Calculated properties

[MACE-MPA-0 (machine-learned potential)] SmAuGa3 (I-4m2, tetragonal): lowest zone-center optical phonon frequency (negative if imaginary) = -26.23 cm-1
[MACE-MPA-0 (machine-learned potential)] CaMnS3 (P6_3mc, hexagonal): lowest zone-center optical phonon frequency (negative if imaginary) = -117.5 cm-1
[PET-OMat-S (machine-learned potential)] GaAlAsSb (R3m, rhombohedral), +2% [0001] uniaxial strain: lowest zone-center optical phonon frequency (negative if imaginary) = 59.19 cm-1
[PET-OMat-S (machine-learned potential)] VHfNbO6 (Cm): lowest zone-center optical phonon frequency (negative if imaginary) = -89.48 cm-1
[PBE] rhombohedral BiAlO3 (R3c): lowest zone-center optical phonon frequency (negative if imaginary) = 77.05 cm-1
[RPBE] BaSr2O3 (P-3m1, trigonal), -3% [0001] uniaxial strain, lateral dimensions fixed: lowest zone-center optical phonon frequency (negative if imaginary) = 71.04 cm-1
[PET-OMAD-S (machine-learned potential)] AlGaBi2 (P4/mmm, tetragonal): lowest zone-center optical phonon frequency (negative if imaginary) = -51.87 cm-1
[PET-OMAD-S (machine-learned potential)] MoWO6 (P4mm, tetragonal): lowest zone-center optical phonon frequency (negative if imaginary) = -164.8 cm-1
[PET-OMat-S (machine-learned potential)] wurtzite CuCl (P6_3mc, hexagonal), ε_biax = +1.5% in the (0001) plane: lowest zone-center optical phonon frequency (negative if imaginary) = 35.28 cm-1
[PBEsol] AlGaS3 (R32, rhombohedral): lowest zone-center optical phonon frequency (negative if imaginary) = 99.65 cm-1
[EAM (force field)] Ti2W5 (Fmmm, orthorhombic): lowest zone-center optical phonon frequency (negative if imaginary) = 31.16 cm-1
[PET-OMat-S (machine-learned potential)] MoGe3 (Pm-3n): lowest zone-center optical phonon frequency (negative if imaginary) = 82.98 cm-1
[PET-MAD-S 1.6 (machine-learned potential)] β-AuCd, under biaxial strain of +2.4% in the (001) plane, other dimensions fixed: lowest zone-center optical phonon frequency (negative if imaginary) = 91.94 cm-1
[PET-OMat-S (machine-learned potential)] Ti2Zr3Al (R32, rhombohedral): lowest zone-center optical phonon frequency (negative if imaginary) = 85.71 cm-1
[r2SCAN] LiAuF6 (R-3), +1.6% biaxial strain in the (0001) plane, other dimensions held: lowest zone-center optical phonon frequency (negative if imaginary) = 115.6 cm-1
[SevenNet-0+D3(BJ) (machine-learned potential)] AlPb2NbO6 (Pmm2): lowest zone-center optical phonon frequency (negative if imaginary) = 38.40 cm-1